First-principles data

r²SCAN gives F on O's site in amorphous InGaZnO4 (at an O site originally bonded to Ga at 1.86 Å, Zn at 1.97 Å, In at 2.21 Å) (remark: a learned potential made the glass; not checked against measurements; one site in one model) a reaction energy of filling the O vacancy (negative if favourable) (from ½F2, charge 0 when empty and +1 when filled, Fermi level at the conduction band minimum) of -4.90 eV and a reaction energy of filling the O vacancy (negative if favourable) (from ½F2, charge +2 when empty and +1 when filled, Fermi level at the conduction band minimum) of -4.70 eV.